a-Al$_{2}$O$_{3}$ slab with 7.2 surface OH per nm², MoOF4 adsorbed on a full inhibitor layer of aniline (bound by aniline + OH* → C6H6N* + H2O; 4.5 per nm²), less one molecule per cell,, surface cell area 1.11 nm²; transition-state theory on rev-vdW-DF2//r²SCAN+rVV10 (remark: not checked against measurements; one patch of a glass that a learned potential made; the adsorbed precursor has a lower state, perhaps behind a barrier; the slab has a lower form; with estimated vibrations); Arrhenius activation energy of molecular desorption (400 °C) 0.81 eV; log10 of the rate constant of molecular desorption in s⁻¹ (250 °C) 10.2; log10 of the rate constant of molecular desorption in s⁻¹ (400 °C) 12.0; log10 of the rate constant of molecular desorption in s⁻¹ (550 °C) 13.1